{"compound": "monoclinic Li2In4Bi2SeS3", "space_group": "C2", "method": "DFT-LDA", "remark": "doubtful: it includes the strain energy of another functional's geometry", "formation enthalpy [eV/atom]": -0.54}
{"compound": "rhombohedral CuPbF6", "space_group": "R-3", "system": "(11-20) facet, 10.8 Å slab", "method": "MS-PBEl", "electron affinity [eV]": 7.38}
{"compound": "tetragonal MnPdNi4", "space_group": "P4mm", "method": "DFT (PBEsol)", "compression modulus [GPa]": 179}
{"compound": "cubic NaBa2O6I", "space_group": "Fm-3m", "system": "(110) facet, 5.9 Å slab", "method": "HSE06 hybrid DFT", "surface formation energy [J m-2]": 0.77}
{"compound": "Mo4AlS8", "space_group": "I-4m2", "system": "(001) surface, 14.5 Å film", "method": "r²SCAN+D3(BJ)", "DOS within ~0.2 eV of E_F [states/eV per atom]": 0.316, "spin polarization P close to the Fermi level [%]": 1.54, "maximum spin magnetic moment on a single atom [Bohr magnetons]": 0.220}
{"compound": "Cd5ZnSe6", "space_group": "P1", "system": "neutral Se vacancy (site 5 of 6), 24-atom cell", "method": "WC", "theoretical largest energy gap near the Fermi level [eV]": 1.102, "theoretical energy gap between occupied and unoccupied states [eV]": 1.102}
{"compound": "monoclinic Zr2Ta2MoC5", "space_group": "C2/m", "system": "neutral Mo-on-Ta antisite defect (Mo_{Ta}), 30-site supercell", "method": "r2SCAN meta-GGA", "mean outward NN displacement Δr around the defect [Å]": 0.025, "maximum host-atom displacement Δr_max [Å]": 0.035}
{"compound": "TiV2WSi2", "space_group": "Pm", "method": "BEEF-vdW", "V/N [Å3/atom]": 14.1}
{"compound": "SrLaCoH6", "space_group": "F-43m", "system": "neutral La interstitial, 36-atom cell", "method": "PBEsol+DMFT", "largest local d moment surviving at long times in the paramagnet [Bohr magnetons]": 0.479, "largest unscreened (instantaneous) d-shell local moment [Bohr magnetons]": 1.377}
{"compound": "FrAgS", "space_group": "Cmcm", "method": "r2SCAN meta-GGA", "theoretical bandgap energy [eV]": 2.09}
{"compound": "Sc4Ir2Rh", "space_group": "R-3m", "method": "OFR2", "DOS within ~0.2 eV of E_F [states/eV per atom]": 0.588}
{"compound": "orthorhombic CaLa2Pt2PdSn3", "space_group": "Amm2", "system": "(010) facet, 13.1 Å slab", "method": "vdW-DF2", "WF [eV]": 3.22}